Computed values

DFT (LDA) gives SrCaMg₄Sb₄ (strontium calcium magnesium antimonide) (space group C2/m, monoclinic) a formation energy of -0.78 eV per atom.

DFT-PBEsol gives MoSi2-type HfPd₂ a formation energy of -0.82 eV per atom.

DFT-r2SCAN predicts that rock-salt TaC (space group Fm-3m) has a formation energy of -0.74 eV per atom. Measurements on it find a formation enthalpy of -144.1 kJ/mol (298 K).

DFT-PBE gives HfMoSi4 (space group P4/mmm) a formation energy of -0.41 eV per atom.

DFT-r2SCAN gives Ti₄V₂CN (space group P3̄m1, trigonal) a formation energy of -0.66 eV per atom.

DFT-PBEsol predicts that VMo₃N₄ (vanadium molybdenum nitride) (space group P6̄m2, hexagonal) has a formation energy of -0.73 eV per atom.

PET-OMAD-S (machine-learned potential) predicts that ScAg₂Ga intermetallic (space group Fm3̄m, cubic) has a formation energy of -0.33 eV per atom.

DFT-PBEsol predicts that Cu₂AgSn intermetallic (space group P6̄m2, hexagonal) has a formation energy of 0.18 eV per atom.